Relaxed structures from a DFT study of these cases:
- N on O's site with added H near the interface of amorphous HfO2 on amorphous InGaZn4O7
- N on O's site near the interface of amorphous HfO2 on amorphous InGaZn4O7

They can include metastable forms and reference structures, such as a clean host or a free molecule. Learned potentials proposed many of the starting structures, and made any amorphous part.

A periodic cell (Ga11Hf40In11NO156Zn44, charge +4, net moment 1 μB), relaxed in HSE06:
263
Lattice="11 0 0 0 11 0 0 0 26.5684" pbc="T T T"
O 4.404 8.635 0.073
O 2.934 6.525 0.623
O 10.907 7.181 0.584
In 1.551 2.589 0.798
O 6.758 9.021 0.924
O 9.712 9.568 0.9
Zn 0.166 10.863 1.042
Zn 7.314 7.156 1.143
O 6.155 5.585 1.295
Zn 2.865 8.43 1.389
O 1.877 10.032 1.419
O 5.184 0.036 1.488
Zn 5.88 1.86 1.458
O 1.342 4.524 1.459
In 7.971 10.564 1.573
Zn 4.391 6.022 1.942
O 10.893 1.663 1.957
Zn 3.332 0.121 2.122
O 7.815 1.502 2.214
Zn 10.148 7.976 2.233
O 2.651 1.924 2.43
Zn 5.542 9.243 2.532
O 5.371 3.3 2.603
Ga 9.311 2.407 2.714
O 8.881 4.164 2.678
Zn 6.907 4.414 2.707
O 8.406 7.273 2.811
O 4.263 7.853 2.79
Zn 1.473 5.189 3.241
O 3.45 5.484 3.632
O 7.075 10.011 3.593
Zn 0.986 1.871 3.667
O 0.096 6.486 3.686
In 3.728 3.247 3.765
O 10.285 9.153 3.949
O 4.018 10.55 3.943
In 9.026 5.712 4.142
Zn 5.777 0.253 4.43
O 9.947 1.873 4.448
O 1.722 3.534 4.437
Zn 8.196 8.663 4.436
Ga 3.725 7.159 4.477
O 7.068 4.887 4.64
O 2.214 8.324 4.608
Zn 10.142 10.944 4.689
Ga 0.422 7.917 4.799
O 1.308 0.325 5.04
O 5.001 2.079 5.062
Ga 2.754 10.04 5.114
Zn 6.353 3.372 5.504
O 8.245 7.19 5.712
O 5.053 7.41 5.702
Zn 0.965 4.619 5.938
O 9.978 4.921 5.881
Zn 9.527 3.02 6.063
Zn 6.5 6.142 6.098
O 8.944 10.45 6.131
O 6.023 10.866 6.417
O 2.233 5.941 6.488
Ga 1.21 1.33 6.609
O 0.046 7.873 6.585
Zn 4.683 1.323 6.814
O 7.741 2.418 6.77
Zn 5.372 8.993 6.782
O 3.376 9.6 6.811
Ga 7.702 0.51 6.941
O 0.396 2.913 6.936
O 5.367 4.488 6.952
In 9.426 6.51 7.346
Zn 10.184 9.509 7.325
O 2.857 1.171 7.416
Zn 3.684 5.209 7.501
O 0.293 0.136 7.7
Zn 1.847 7.454 7.66
O 7.609 5.508 8.111
O 6.37 8.316 8.434
Ga 2.641 10.412 8.352
In 6.605 3.625 8.458
O 5.21 2.012 8.623
Zn 0.623 3.843 8.714
O 7.723 0.235 8.75
O 10.696 5.555 8.754
O 9.455 8.362 8.775
O 3.539 6.802 8.903
O 1.566 8.971 8.86
O 2.589 4.042 9.017
Zn 3.307 2.263 9.245
Ga 0.258 0.839 9.397
Zn 4.62 8.303 9.455
O 4.212 10.206 9.513
Zn 5.811 0.441 9.559
In 6.681 6.428 9.726
O 2.063 0.723 9.821
O 10.657 2.491 9.772
In 7.792 9.31 9.764
O 5.343 4.815 10.211
In 0.013 8.875 10.287
Zn 8.35 1.295 10.438
O 7.363 3.005 10.445
O 10.118 10.832 10.386
In 3.287 5.469 10.467
Ga 10.275 5.884 10.484
O 8.423 6.066 10.923
O 5.923 7.974 10.963
O 6.966 10.936 11.084
O 0.494 7.067 11.173
In 3.288 10.762 11.345
O 4.075 1.808 11.365
Zn 5.556 3.195 11.39
O 8.933 8.856 11.52
Zn 8.433 4.173 11.598
Zn 10.827 2.503 11.702
O 10.432 4.436 11.661
O 1.529 9.704 11.795
O 2.308 4.495 12.091
O 3.658 6.837 12.217
Zn 2.615 2.609 12.338
Zn 9.477 10.57 12.273
O 9.206 1.546 12.456
Zn 8.344 7.343 12.522
Zn 1.981 7.917 12.463
Ga 5.081 7.938 12.695
O 4.616 9.844 12.754
Zn 6.478 10.452 12.825
O 1.014 1.627 12.977
Zn 0.52 5.266 13.05
O 5.168 3.892 13.287
O 6.588 7.036 13.429
O 8.178 4.053 13.521
Zn 3.529 5.196 13.457
Zn 1.137 10.579 13.642
O 6.33 1.301 13.942
Zn 6.556 5.1 13.87
O 9.543 6.582 13.88
O 1.311 6.794 13.942
O 10.252 9.853 13.967
Ga 9.008 2.487 14.077
O 2.927 2.639 14.345
O 2.365 9.184 14.28
O 7.308 9.589 14.324
Zn 10.775 7.956 14.434
O 10.715 3.878 14.497
N 7.415 1.387 14.656
Hf 4.76 2.467 14.847
O 4.646 8.041 14.79
Zn 4.046 10.007 14.934
Hf 1.004 2.327 15.06
Hf 9.282 5.211 15.327
O 3.159 5.531 15.281
Hf 8.95 10.224 15.435
O 1.339 0.427 15.495
O 9.88 1.569 15.494
Hf 2.595 7.526 15.511
Hf 6.66 7.838 15.491
O 7.303 5.824 15.58
O 4.631 0.701 15.918
O 7.376 0.899 15.914
O 8.64 8.31 16.083
O 8.235 3.663 16.174
O 5.04 3.789 16.211
O 0.729 8.065 16.233
O 1.741 3.267 16.721
O 3.087 9.186 16.887
O 5.987 9.313 16.89
O 10.234 10.009 16.913
Hf 3.27 4.721 17.12
O 9.821 5.987 17.065
O 5.701 6.779 17.062
Hf 1.37 10.303 17.162
Hf 8.841 2.172 17.415
Hf 6.626 4.868 17.417
O 3.057 6.692 17.548
Hf 5.771 0.229 17.575
Hf 10.234 7.926 17.598
Hf 4.595 8.128 18.013
O 2.034 0.83 18.195
O 10.188 3.546 18.209
O 10.366 1.063 18.316
O 7.707 0.485 18.355
O 7.303 3.109 18.396
O 4.808 4.585 18.506
Hf 0.922 2.413 18.591
O 7.688 5.966 18.767
O 0.561 9.225 18.799
O 8.818 8.687 18.903
O 4.727 10.092 18.861
O 5.184 1.662 19.134
O 2.254 4.131 19.095
O 0.148 6.61 19.195
Hf 9.502 5.192 19.278
Hf 9.373 10.635 19.509
O 5.537 7.61 19.771
Hf 4.156 3.473 20.089
Hf 7.131 2.205 20.318
Hf 7.617 7.779 20.267
Hf 1.579 5.675 20.385
Hf 4.359 0.164 20.5
O 8.55 3.807 20.514
O 8.896 1.269 20.607
O 0.565 2.185 20.554
O 2.63 7.511 20.656
Hf 1.185 8.994 20.66
O 2.417 10.532 20.682
O 10.811 4.735 20.9
O 3.32 1.879 21.042
O 8.913 6.517 20.989
O 10.78 10.458 21.04
O 5.841 3.585 21.104
O 8.239 9.651 21.144
O 6.177 0.626 21.305
O 3.374 4.917 21.32
Hf 9.884 2.816 21.645
Hf 4.657 7.497 21.672
O 4.708 9.578 21.784
Hf 1.575 0.996 21.896
O 10.963 7.949 22.057
O 6.679 8.079 22.134
O 1.313 5.864 22.464
O 7.78 2.593 22.62
O 5.699 5.975 22.556
Hf 10.04 6 22.62
Hf 6.582 10.129 22.632
O 1.578 3.079 22.877
O 1.463 9.691 22.948
Hf 9.924 9.91 22.898
O 10.782 1.187 22.98
Hf 6.492 4.182 23.005
O 10.185 3.998 23.294
Hf 2.791 4.512 23.278
O 3.549 7.449 23.361
O 8.174 5.551 23.484
Hf 1.5 7.668 23.534
O 8.284 10.938 23.489
O 4.577 3.53 23.621
O 2.546 0.897 23.69
O 8.877 8.276 23.727
Hf 7.068 7.2 24.103
O 5.722 0.689 24.158
O 6.077 9.005 24.443
O 10.892 6.769 24.548
Hf 7.7 1.519 24.639
Hf 0.383 2.525 24.56
Hf 4.099 1.884 24.848
O 2.378 5.781 24.831
O 10.745 9.763 24.785
O 7.143 3.601 24.961
Zn 9.06 4.174 25.021
Hf 1.854 10.473 24.969
O 9.47 2.127 25.178
O 5.578 6.144 25.184
O 2.113 8.473 25.294
O 2.363 3.032 25.4
Hf 3.893 7.189 25.447
Hf 9.815 8.189 25.708
O 3.665 0.07 25.777
O 10.932 4.167 25.793
O 8.135 7.132 25.905
O 0.866 0.972 25.996
Hf 5.56 10.207 26.082
O 7.294 0.373 26.249
Zn 5.888 4.44 26.276
O 5.077 2.644 26.385
Hf 1.053 5.719 26.446

A periodic cell (Ga11Hf40In11O157Zn44), relaxed in r2SCAN:
263
Lattice="11 0 0 0 11 0 0 0 26.5684" pbc="T T T"
O 4.355 8.607 0.094
O 2.911 6.479 0.628
O 10.879 7.14 0.558
In 1.497 2.574 0.783
O 6.719 8.985 0.931
O 9.686 9.535 0.867
Zn 7.314 7.135 1.137
Zn 0.124 10.829 1.069
O 6.148 5.577 1.311
Zn 5.874 1.802 1.44
O 1.293 4.507 1.44
O 1.85 9.985 1.361
Zn 2.848 8.376 1.46
O 5.146 10.99 1.516
In 7.951 10.517 1.61
O 10.854 1.623 1.964
Zn 4.388 6.008 1.967
Zn 3.293 0.071 2.121
Zn 10.127 7.948 2.204
O 7.78 1.464 2.281
O 2.623 1.885 2.406
O 5.36 3.274 2.538
Zn 5.51 9.154 2.57
O 8.872 4.142 2.651
Zn 6.894 4.379 2.713
Ga 9.284 2.379 2.752
O 8.389 7.266 2.79
O 4.213 7.795 2.85
Zn 1.447 5.158 3.221
O 3.431 5.408 3.597
O 0.088 6.487 3.63
O 7.037 9.963 3.59
Zn 0.974 1.841 3.669
In 3.733 3.207 3.752
O 10.273 9.154 3.888
O 3.983 10.558 3.955
In 9.021 5.709 4.127
Zn 5.769 0.246 4.391
O 1.703 3.511 4.415
O 9.957 1.861 4.474
O 2.188 8.322 4.523
Zn 8.203 8.715 4.524
O 7.072 4.867 4.632
Ga 3.614 7.014 4.615
Zn 10.166 10.927 4.692
Ga 0.405 7.924 4.754
O 1.277 0.279 5.031
O 5.039 2.056 5.029
Ga 2.742 9.998 5.13
Zn 6.401 3.339 5.524
O 8.272 7.177 5.693
O 5.072 7.349 5.687
Zn 1.044 4.666 5.914
O 10.047 4.928 5.851
O 8.898 10.317 6.045
Zn 9.574 3.032 6.095
Zn 6.533 6.108 6.144
O 2.403 6.054 6.266
O 5.998 10.805 6.378
Ga 1.21 1.324 6.594
O 0.112 7.891 6.562
O 7.791 2.362 6.722
Zn 4.716 1.317 6.791
Zn 5.378 8.929 6.761
O 3.306 9.41 6.83
Ga 7.701 0.448 6.876
O 0.481 2.961 6.918
O 5.381 4.454 6.94
O 2.88 1.056 7.33
In 9.476 6.52 7.335
Zn 10.217 9.518 7.328
Zn 3.717 5.237 7.48
Zn 1.99 7.599 7.562
O 0.112 0.259 7.653
O 7.659 5.486 8.042
O 6.365 8.259 8.39
Ga 2.712 10.404 8.372
In 6.625 3.599 8.485
O 5.244 1.957 8.579
O 7.732 0.175 8.685
Zn 0.687 3.832 8.714
O 10.78 5.548 8.702
O 9.478 8.361 8.751
O 1.51 9.06 8.846
O 2.656 4.053 8.94
O 3.53 6.813 8.87
Zn 3.389 2.291 9.286
Ga 0.264 0.885 9.381
Zn 4.663 8.277 9.471
O 4.242 10.189 9.544
Zn 5.857 0.427 9.587
In 6.752 6.398 9.711
O 2.074 0.755 9.761
O 10.668 2.542 9.803
In 7.777 9.246 9.767
O 5.457 4.746 10.217
Zn 8.455 1.268 10.269
In 10.986 8.922 10.323
Ga 10.395 5.892 10.439
O 10.1 10.912 10.397
O 7.496 2.961 10.45
In 3.405 5.414 10.461
O 8.535 6.099 10.896
O 6.038 8.023 10.97
O 0.628 7.078 11.091
O 7.09 10.896 11.072
O 4.14 1.87 11.218
In 3.268 10.859 11.368
Zn 8.581 4.194 11.494
O 9.029 8.803 11.505
Zn 5.733 3.12 11.558
O 10.585 4.509 11.672
Zn 10.93 2.573 11.751
O 1.553 9.749 11.895
O 2.443 4.533 12.165
O 3.795 6.843 12.152
Zn 2.145 7.926 12.155
Zn 9.328 10.589 12.252
Zn 2.911 2.67 12.46
O 9.337 1.559 12.593
Zn 8.429 7.308 12.56
Ga 5.171 7.975 12.69
O 4.56 9.843 12.774
Zn 6.41 10.585 12.829
O 1.209 1.723 12.919
Zn 0.767 5.457 13.014
O 6.027 1.53 13.156
O 5.24 4.012 13.358
O 8.351 4.252 13.432
O 6.634 7.005 13.493
Zn 3.691 5.271 13.552
Zn 1.008 10.803 13.646
O 1.484 7.183 13.779
Zn 6.672 5.103 13.902
O 10.202 9.921 13.877
Ga 8.648 2.524 13.957
O 9.609 6.662 14.009
O 7.208 9.497 14.222
O 6.968 1.753 14.284
Zn 10.883 8.101 14.348
O 3.234 2.547 14.448
O 0.164 4.288 14.507
O 4.528 8.081 14.761
Zn 4.081 10.084 14.824
Hf 1.309 2.671 14.941
O 2.102 9.753 14.93
Hf 5.193 2.502 15.074
O 2.893 5.603 15.258
Hf 9.498 5.2 15.369
Hf 8.812 9.964 15.408
Hf 6.599 7.752 15.518
O 0.685 0.957 15.58
Hf 2.547 7.596 15.617
O 9.166 3.011 15.668
O 7.43 5.458 15.723
O 4.794 0.621 15.803
O 4.875 4.216 16.116
O 0.642 7.535 16.213
O 8.492 8.132 16.181
O 7.991 0.404 16.435
O 10.429 9.704 16.529
O 6.483 2.424 16.797
O 1.743 3.404 16.77
O 6.014 9.318 16.784
Hf 1.341 10.443 16.904
O 5.664 6.786 17.029
Hf 3.213 4.812 17.117
O 2.99 9.159 17.13
O 9.759 5.878 17.269
Hf 6.048 0.405 17.44
Hf 8.673 2.152 17.461
Hf 6.412 4.844 17.489
O 3.091 6.739 17.582
Hf 10.265 7.899 17.626
O 2.069 0.895 18.013
Hf 4.644 8.294 17.987
O 10.266 0.979 18.179
O 10.164 3.466 18.303
Hf 0.91 2.413 18.484
O 7.691 3.617 18.581
O 4.729 4.591 18.593
O 0.441 9.482 18.651
O 4.943 10.225 18.772
O 7.652 0.803 18.87
O 7.526 6.145 18.856
O 8.801 8.832 18.891
O 2.229 4.085 19.142
O 5.208 1.772 19.253
Hf 9.149 4.985 19.33
O 0.433 7.017 19.331
Hf 9.434 10.723 19.585
O 5.506 7.721 19.772
Hf 4.153 3.372 20.124
Hf 7.615 7.805 20.21
Hf 4.406 0.114 20.447
Hf 1.617 5.662 20.362
Hf 1.118 8.824 20.398
O 0.723 2.018 20.457
O 2.468 10.365 20.536
Hf 7.194 2.152 20.556
O 10.826 4.75 20.747
O 9.066 1.31 20.845
O 2.681 7.494 20.757
O 8.56 3.788 20.893
O 8.938 6.532 20.932
O 10.893 10.396 21.039
O 5.839 3.633 21.124
O 3.353 1.748 21.158
O 8.338 9.671 21.253
O 6.199 0.559 21.361
O 3.352 4.866 21.371
Hf 10.22 2.822 21.61
Hf 4.641 7.515 21.669
O 4.706 9.58 21.826
Hf 1.63 0.744 21.864
O 10.961 7.988 22.05
O 6.702 8.073 22.114
O 1.269 5.844 22.444
O 5.672 5.996 22.58
Hf 10.015 6.006 22.593
Hf 6.588 10.088 22.688
O 7.444 2.435 22.756
O 1.431 3.072 22.775
Hf 9.89 9.905 22.846
O 10.803 1.118 22.945
O 1.566 9.728 22.999
Hf 6.432 4.177 23.056
O 10.164 3.993 23.28
Hf 2.712 4.446 23.27
O 3.567 7.489 23.395
O 8.155 5.526 23.466
Hf 1.522 7.689 23.468
O 4.529 3.498 23.633
O 8.264 10.889 23.596
O 8.873 8.211 23.698
O 2.434 0.94 23.759
Hf 7.046 7.162 24.081
O 5.668 0.602 24.219
Hf 0.388 2.437 24.528
O 10.894 6.745 24.514
O 6.061 8.952 24.48
Hf 7.649 1.515 24.669
Hf 4.066 1.84 24.843
O 2.379 5.75 24.805
O 10.721 9.74 24.76
O 7.161 3.622 25.044
Zn 9.071 4.149 25.011
Hf 1.817 10.42 25.02
O 9.462 2.081 25.126
O 5.561 6.094 25.193
O 2.334 3.037 25.349
O 2.05 8.407 25.306
Hf 3.877 7.154 25.453
Hf 9.807 8.152 25.665
O 3.624 0.044 25.81
O 10.93 4.117 25.773
O 8.114 7.11 25.894
O 0.825 0.946 26.025
Hf 5.523 10.179 26.102
O 7.225 0.391 26.323
Zn 5.872 4.411 26.326
O 5.044 2.614 26.374
Hf 1.04 5.7 26.406

A periodic cell (Ga11Hf40In11O157Zn44), relaxed in r2SCAN:
263
Lattice="11 0 0 0 11 0 0 0 26.5684" pbc="T T T"
O 4.36 8.608 0.111
O 10.884 7.14 0.55
O 2.916 6.487 0.64
In 1.505 2.565 0.793
O 6.73 8.99 0.926
O 9.697 9.537 0.855
Zn 7.32 7.138 1.132
Zn 0.144 10.821 1.074
O 6.154 5.579 1.307
Zn 5.876 1.808 1.448
O 1.855 9.977 1.419
O 1.294 4.502 1.452
Zn 2.858 8.373 1.476
O 5.147 10.995 1.515
In 7.964 10.524 1.6
O 10.866 1.619 1.967
Zn 4.394 5.997 1.968
Zn 3.3 0.076 2.14
Zn 10.137 7.953 2.193
O 7.788 1.47 2.271
O 2.63 1.89 2.423
O 5.366 3.282 2.548
O 8.887 4.145 2.632
Zn 5.521 9.168 2.556
Ga 9.295 2.381 2.744
Zn 6.91 4.379 2.7
O 8.4 7.268 2.783
O 4.251 7.788 2.877
Zn 1.443 5.144 3.24
O 3.429 5.409 3.597
O 0.098 6.498 3.619
O 7.046 9.97 3.585
Zn 0.979 1.85 3.68
In 3.742 3.208 3.771
O 10.274 9.163 3.883
O 3.997 10.552 3.965
In 9.047 5.707 4.111
Zn 5.779 0.243 4.401
O 1.713 3.512 4.445
O 9.961 1.871 4.469
O 2.187 8.344 4.503
Zn 8.226 8.727 4.508
O 7.098 4.866 4.619
Ga 3.597 7.028 4.591
Ga 0.408 7.932 4.748
Zn 10.17 10.937 4.692
O 1.278 0.289 5.039
O 5.052 2.048 5.035
Ga 2.741 10.014 5.134
Zn 6.423 3.332 5.507
O 8.282 7.188 5.681
O 10.057 4.933 5.848
O 4.974 7.229 5.838
Zn 1.066 4.653 5.969
O 8.894 10.324 6.037
Zn 9.572 3.038 6.094
Zn 6.609 6.1 6.135
O 2.369 6.097 6.251
O 5.992 10.788 6.386
Ga 1.21 1.325 6.61
O 0.099 7.904 6.553
O 7.79 2.36 6.715
Zn 4.716 1.32 6.8
Zn 5.362 8.919 6.791
O 3.301 9.411 6.83
Ga 7.693 0.449 6.874
O 0.462 2.953 6.943
O 5.397 4.435 6.91
O 2.88 1.052 7.34
Zn 3.971 5.631 7.272
In 9.477 6.52 7.335
Zn 10.194 9.521 7.326
Zn 1.945 7.617 7.558
O 0.12 0.24 7.657
O 7.642 5.504 8.032
O 6.366 8.266 8.404
Ga 2.714 10.402 8.382
In 6.593 3.612 8.494
O 5.236 1.953 8.591
O 7.742 0.184 8.684
O 10.74 5.522 8.706
O 9.479 8.351 8.747
Zn 0.605 3.782 8.771
O 3.556 6.83 8.846
O 1.522 9.048 8.864
O 2.506 3.967 9.12
Zn 3.379 2.288 9.296
Ga 0.255 0.848 9.391
Zn 4.671 8.294 9.505
Zn 5.873 0.447 9.621
O 4.246 10.202 9.555
In 6.748 6.403 9.724
O 2.058 0.743 9.773
O 10.513 2.459 9.811
In 7.791 9.255 9.771
Zn 8.508 1.316 10.207
O 5.439 4.75 10.198
In 10.989 8.895 10.335
In 3.366 5.389 10.412
Ga 10.38 5.88 10.444
O 10.105 10.857 10.4
O 7.471 2.967 10.453
O 8.525 6.082 10.906
O 6.048 8.034 10.985
O 0.639 7.048 11.083
O 7.132 10.908 11.081
O 4.147 1.848 11.234
In 3.257 10.857 11.378
Zn 8.572 4.179 11.502
O 9.027 8.775 11.508
Zn 5.724 3.121 11.56
O 10.584 4.48 11.657
Zn 10.912 2.546 11.757
O 1.555 9.732 11.901
O 3.799 6.841 12.12
O 2.446 4.541 12.186
Zn 2.152 7.912 12.152
Zn 9.288 10.582 12.238
Zn 2.909 2.681 12.447
O 9.341 1.545 12.616
Zn 8.415 7.297 12.567
Ga 5.162 7.971 12.697
O 4.559 9.845 12.774
Zn 6.407 10.584 12.822
O 1.216 1.712 12.905
Zn 0.773 5.441 13.005
O 6.025 1.526 13.163
O 5.242 4.008 13.355
O 8.351 4.243 13.439
Zn 3.699 5.281 13.539
O 6.625 6.995 13.497
Zn 0.994 10.794 13.64
O 1.481 7.178 13.776
Zn 6.672 5.094 13.91
O 10.191 9.914 13.864
Ga 8.645 2.515 13.968
O 9.605 6.654 14.008
O 7.201 9.491 14.219
O 6.967 1.74 14.29
Zn 10.877 8.095 14.335
O 3.234 2.537 14.443
O 0.162 4.281 14.501
O 4.522 8.078 14.75
Zn 4.077 10.083 14.822
Hf 1.311 2.666 14.932
O 2.097 9.752 14.928
Hf 5.191 2.497 15.07
O 2.901 5.605 15.251
Hf 9.501 5.196 15.37
Hf 8.809 9.961 15.399
Hf 6.596 7.748 15.518
O 0.681 0.955 15.571
Hf 2.539 7.594 15.613
O 9.165 3.011 15.675
O 7.432 5.457 15.726
O 4.79 0.617 15.804
O 4.877 4.212 16.111
O 0.634 7.528 16.207
O 8.489 8.131 16.178
O 7.992 0.4 16.434
O 10.427 9.702 16.52
O 6.482 2.421 16.798
O 1.74 3.405 16.762
O 6.006 9.313 16.78
Hf 1.337 10.444 16.898
O 5.657 6.782 17.026
Hf 3.213 4.811 17.107
O 2.983 9.157 17.129
O 9.756 5.877 17.272
Hf 6.048 0.401 17.436
Hf 8.671 2.151 17.463
Hf 6.411 4.84 17.487
O 3.083 6.736 17.581
Hf 10.26 7.9 17.62
O 2.065 0.899 18.006
Hf 4.638 8.291 17.985
O 10.266 0.98 18.177
O 10.161 3.466 18.308
Hf 0.91 2.418 18.48
O 7.688 3.615 18.585
O 4.726 4.589 18.587
O 0.43 9.488 18.649
O 4.942 10.223 18.769
O 7.652 0.799 18.869
O 7.521 6.145 18.855
O 8.794 8.833 18.886
O 2.227 4.086 19.138
O 5.207 1.772 19.251
Hf 9.146 4.987 19.33
O 0.432 7.024 19.328
Hf 9.435 10.722 19.578
O 5.503 7.72 19.77
Hf 4.154 3.374 20.119
Hf 7.612 7.807 20.206
Hf 4.406 0.115 20.442
Hf 1.618 5.669 20.353
Hf 1.117 8.829 20.394
O 0.726 2.028 20.458
O 2.466 10.372 20.522
Hf 7.194 2.151 20.553
O 10.826 4.757 20.748
O 2.683 7.501 20.745
O 9.067 1.312 20.84
O 8.558 3.792 20.896
O 8.938 6.537 20.928
O 10.894 10.402 21.037
O 5.838 3.631 21.123
O 3.353 1.75 21.153
O 8.337 9.672 21.249
O 6.198 0.559 21.358
O 3.36 4.881 21.359
Hf 10.219 2.825 21.608
Hf 4.638 7.515 21.665
O 4.699 9.581 21.825
Hf 1.633 0.748 21.857
O 10.959 7.998 22.048
O 6.698 8.079 22.111
O 1.274 5.857 22.438
O 5.676 5.997 22.579
Hf 10.019 6.007 22.586
Hf 6.579 10.091 22.689
O 7.445 2.432 22.753
O 1.449 3.093 22.79
Hf 9.88 9.907 22.835
O 10.811 1.128 22.941
Hf 6.439 4.178 23.05
O 1.592 9.732 22.984
O 10.169 3.996 23.278
Hf 2.726 4.471 23.261
O 3.56 7.469 23.39
O 8.157 5.528 23.462
Hf 1.517 7.699 23.467
O 4.532 3.505 23.637
O 8.261 10.89 23.593
O 8.865 8.217 23.695
O 2.437 0.953 23.753
Hf 7.044 7.162 24.076
O 5.667 0.603 24.22
Hf 0.398 2.442 24.53
O 10.895 6.748 24.505
O 6.046 8.948 24.479
Hf 7.652 1.519 24.668
O 10.734 9.728 24.737
Hf 4.067 1.848 24.848
O 2.382 5.746 24.819
O 7.166 3.626 25.038
Zn 9.077 4.151 25.007
Hf 1.822 10.428 25
O 9.467 2.082 25.12
O 5.558 6.1 25.193
O 2.064 8.419 25.302
O 2.338 3.025 25.38
Hf 3.875 7.163 25.456
Hf 9.809 8.152 25.656
O 3.622 0.044 25.807
O 10.932 4.119 25.773
O 8.116 7.109 25.888
O 0.826 0.935 26.023
Hf 5.523 10.182 26.1
O 7.228 0.389 26.317
Zn 5.877 4.417 26.318
O 5.058 2.615 26.375
Hf 1.044 5.692 26.418
